DFT results

Compound; Symmetry; Method; Remark; Energy of mixing from InP and InN in the F-43m structure [meV/atom]
In4P3N; P-43m; HSE; doubtful: it includes the strain energy of another functional's geometry; 109.7